Formula & System & Theory & Remark & ΔE for removal of neutral HfCl₄ to infinity (all atoms frozen) [eV] \\
\hline
amorphous HfO₂ (6.7 OH per nm²) after substitution of Cl for OH at 6.7 per nm² & recoil ejection of HfCl4 from the surface, outward kick normal to the surface on all of HfCl₄ including shared ligands, 2 Hf-O and 4 Cl-Hf bonds to the surface, Hf 2.37 Å below the highest atom, A = 1.19 nm², T = 0 K & r²SCAN & not checked against measurements; a learned potential made the glass & 13.09 \\